Computed values

| formula | system | functional | remark | result |
|---|---|---|---|---|
| clean diamond C(100)(2×1), symmetric-dimer reconstruction | surface C atom (bonded to 3 C, and to Si of the adsorbate; 0.2 Å above the adsorbate-free surface's top heavy atom) beside reacted SiMe3(NMe2) (split into C4H12NSi (on C) and CH3 (on C)), surface concentration Γ = 0.99 nm⁻² | r²SCAN+rVV10 | other products may be lower | minimum bond distance r_min(C–C) 1.55 angstrom; longest C–C bond 1.67 angstrom; d(C–Si_ads) 1.95 angstrom |
| hydroxylated α-Al2O3(0001) surface with 15.3 bridging OH groups per nm² | C atom (in a molecule with no bond to the surface; bonded to 3 C and Hf; one of 2 alike) of intact adsorbed Hf(MeCp)2Me(OMe), surface concentration Γ = 0.73 nm⁻² | r²SCAN+rVV10 | - | minimum bond distance r_min(C–C) 1.41 angstrom; longest C–C bond 1.49 angstrom; C-Hf bond distance 2.54 angstrom; height above the topmost non-hydrogen atom of the adsorbate-free surface 3.8 angstrom |
| α-cristobalite SiO2(101) surface with 4.9 single silanol groups per nm² | C atom (in C8H21N2Sn; bonded to 3 C and Sn) of the adsorbed product of the step O-H* + Sn(tBu)(NMe2)3 → O-Sn(tBu)(NMe2)2* + HNMe2, surface concentration Γ = 0.61 nm⁻² | r²SCAN+rVV10 | the product may have lower forms | minimum bond distance r_min(C–C) 1.52 angstrom; longest C–C bond 1.53 angstrom; C-Sn bond distance 2.20 angstrom; height above the topmost non-hydrogen atom of the adsorbate-free surface 2.2 angstrom |
| Ir(111), with a quarter layer of O in fcc hollows (2×2) | C atom (in C7H9Ru; bonded to 3 C and Ru) of the adsorbed product of the step Ru(EtCp)2 → Ru(EtCp)* + EtCp*, coverage 0.98 per nm² | r²SCAN+rVV10 | the product may have lower forms | minimum bond distance r_min(C–C) 1.43 angstrom; longest C–C bond 1.50 angstrom; C-Ru bond distance 2.21 angstrom; height above the topmost non-hydrogen atom of the adsorbate-free surface 2.9 angstrom |
| bare Ti(0001) | C atom (in C5HF4O2; bonded to 2 C and O, and to Ti of the surface) of reacted hexafluoroacetylacetone (enol) (split into C5HF4O2 (on Ti), 2 × F (on Ti) and H (on Ti)), coverage 0.84 per nm² | r²SCAN+rVV10 | other products may be lower | minimum bond distance r_min(C–C) 1.34 angstrom; longest C–C bond 1.48 angstrom; C-O bond distance 1.39 angstrom; C(adsorbate)-Ti(surface) bond distance 2.42 angstrom; height above the topmost non-hydrogen atom of the adsorbate-free surface 2.3 angstrom |
| hydroxylated monoclinic HfO2(-111), with 2.3 terminal OH and 2.3 bridging OH per nm² | C atom (bonded to 4 C) of intact adsorbed dicobalt hexacarbonyl tert-butylacetylene, coverage 0.76 per nm² | r²SCAN+rVV10 | - | minimum bond distance r_min(C–C) 1.50 angstrom; longest C–C bond 1.54 angstrom; height above the topmost non-hydrogen atom of the adsorbate-free surface 4.6 angstrom |